Computed values

crystal	space group	system	method	remark	result
Pt2NiRu5	I4/mmm	-	r2SCAN meta-GGA	-	ΔEf 0.13 eV atom⁻¹
W4Cu	I4/m	-	GGA-PBEsol	doubtful: the average over energy may be far from the value at the Fermi level itself, and can even change the other way	electronic density of states near the Fermi level (within about 0.2 eV) 0.717 states/eV per atom
MoPt	P-6m2	-	PBEsol+DMFT	-	largest persistent d-electron local moment in the paramagnet 0.115 μB; maximum instantaneous local moment of a d shell 1.786 μB; quasiparticle mass enhancement 1/Z 1.090
K2BeGeCl6	R3	-	r2SCAN meta-GGA	-	volume 31.1 Å3/atom
SrPd2In	P63/mmc	-0.5% uniaxial strain along [11-20]	r2SCAN meta-GGA	-	lowest optical phonon frequency at Γ (imaginary shown as negative) 36.96 cm⁻¹
La3FeSn	P4mm	-	r²SCAN+rVV10	-	volume 28.3 Å3/atom
Cu2CdTiS4	I-42m	-	GGA-PBEsol	-	shear modulus (VRH average) 18.43 GPa; E_Hill 51.48 GPa; elastic stiffness constant C11 100.4 GPa; elastic stiffness constant C12 76.65 GPa; elastic stiffness constant C13 73.06 GPa
RuAl5	I4/mcm	-	GGA-PBEsol	-	lowest optical phonon frequency at Γ (imaginary shown as negative) 134.5 cm⁻¹; phonon-limited in-plane resistivity ρab at 300 K 40.07 μΩ cm; e-ph resistivity at 300 K (I ∥ c) 46.53 μΩ cm; λ 0.468; 300 K electron mean free path 4.682 nm